DFT results

Calculations on an O atom (bonded to 2 In and 2 Zn; 3.82 Å from the defect) at an O vacancy (charge +2; the missing O was bonded to 3 In; nearest metals In at 1.9 Å, In at 2.3 Å, In at 2.3 Å, Ga at 3.0 Å and Ga at 3.5 Å) in a-InGaZnO<sub>4</sub> obtained at a quenching rate of 3 K ps⁻¹ with LAK on r2SCAN geometries (remark: such values missed their lab check; a learned potential made the glass) yield an oxygen-17 quadrupolar coupling C_Q of -1.00 MHz.